| Compound | Symmetry | Case | Method | Remark | Result |
|---|---|---|---|---|---|
| Sr2CaInN3 | P4/mmm | - | rVV10 | - | density of states within about 0.2 eV of the Fermi level 0.251 states/eV per atom |
| BVO4 | I41/amd | - | r2SCAN | - | volume 7.9 Å³ per atom |
| BaCaIn2Al2Te8 | P422 | - | TASK | - | mean electron effective mass 0.23 electron masses |
| ScAlN2 | P-4m2 | (001) biaxial strain, ε = -1% | WC | - | energy relative to the unstrained cell 1.361 meV/atom; mean in-plane stress, positive in tension -1.789 GPa |
| Cd3Pt4Ag | I4/mmm | - | r2SCAN | - | formation energy -0.31 eV per atom |
| ZrTi2GeO8 | I-4 | on the lattice of Hf2ZrGeO8 | r2SCAN | - | lowest optical phonon at the zone centre (negative if imaginary) 82.24 cm⁻¹ |
| In2Se | P-3m1 | - | optB86b-vdW | - | density of states within about 0.2 eV of the Fermi level 0.298 states/eV per atom; mean Fermi velocity 8.272 10⁵ m/s |
| MgLuNi2P2 | P-3m1 | using the MgLaNi2P2 cell parameters | optB88-vdW | - | calculated band gap 0.00 eV |
| Ta2CoAl3 | R-3m | +0.5% strain applied along the [11-20] axis | r2SCAN | - | volume 14.6 Å³ per atom |
| V3Ir5 | Amm2 | - | PBEsol | without LO-TO splitting | highest zone-center phonon frequency 287 cm⁻¹ |
| BaSrAg2P2 | P-3m1 | - | N12 | - | bulk modulus 60 GPa |
| Y2AuAg | Amm2 | - | HSE06 | - | density of states within about 0.2 eV of the Fermi level 0.634 states/eV per atom; mean Fermi velocity 4.068 10⁵ m/s |